First-principles data

| compound | case | functional | remark | result |
|---|---|---|---|---|
| CH3CN adsorbed on Si-terminated CoSi2(111) with 16.1 × 10¹⁴ atoms/cm² of predeposited Si | surface cell area 1.12 nm² | rev-vdW-DF2 | this method missed its lab check on clean surfaces | E_ad (negative = bound) -0.91 eV; adsorption energy difference from the bare surface (positive if weaker) 0.34 eV |
| Mo(PF3)6 adsorbed on Mo(110) with an I precoverage of 3.4 nm⁻² | surface cell area 1.75 nm² | r²SCAN+rVV10//rev-vdW-DF2 | the same calculation in rev-vdW-DF2 missed its lab check on clean surfaces; a ligand is bound by another atom than usual | E_ad (negative = bound) -1.03 eV |